Calculated properties

Ge4O9Zn [No. 5]
functional: r2SCAN meta-GGA
wavenumber of the lowest-lying optical phonon at the Brillouin zone centre (negative if imaginary): -80.71 1/cm
mean high-frequency relative permittivity: 3.579
static refractive index n(0) averaged over directions: 1.892

MoB3 (molybdenum triboride) [No. 166]
functional: PET-OMAD-S (machine-learned potential)
remark: without LO-TO splitting
maximum zone-center phonon frequency (no LO-TO splitting): 965 1/cm